Compound  Symmetry  Functional  Density of states at the Fermi level [per eV per atom]
barium iridium silicide BaIr<sub>3</sub>Si<sub>2</sub>  P6/mmm  r²SCAN  0.29
Pt-Bi compound Pt<sub>3</sub>Bi<sub>2</sub>  Ibam  r²SCAN  0.33
La2Pt3Au4  Fmmm  r²SCAN  0.40
niobium platinum selenide NbPtSe<sub>4</sub>  Cm  r2SCAN+rVV10  0.63
Y-Au-Al compound Y<sub>3</sub>Au<sub>4</sub>Al<sub>4</sub>  Immm  r²SCAN  0.48
ruthenium nickel silicide Ru<sub>2</sub>NiSi  P4/mmm  r²SCAN  0.53
La-Ru-Rh-Ga compound LaRuRh<sub>2</sub>Ga<sub>4</sub>  R-3m  r²SCAN  0.37
erbium palladium phosphide Er<sub>3</sub>Pd<sub>7</sub>P<sub>4</sub>  C2/m  r²SCAN  0.55
Pd-Pt-Cu compound Pd<sub>5</sub>PtCu<sub>6</sub>  C2/m  r²SCAN  0.43
Mn-Fe-Ni-Al compound MnFeNiAl  F-43m  r²SCAN  0.47
Zr-Au-Zn compound ZrAu<sub>3</sub>Zn<sub>2</sub>  P-3m1  r²SCAN  0.39
Y-Sc-Rh compound YSc<sub>3</sub>Rh<sub>4</sub>  R-3m  r²SCAN  0.32
W6Mo3Cr  P21/m  r²SCAN  0.47
PtF6  Pnma  r2SCAN+rVV10  0.88
Ti6GaAl5  P2/m  r²SCAN  0.58
Y-Cu-Bi compound Y<sub>4</sub>Cu<sub>3</sub>Bi<sub>8</sub>  P-4m2  r2SCAN+rVV10  0.31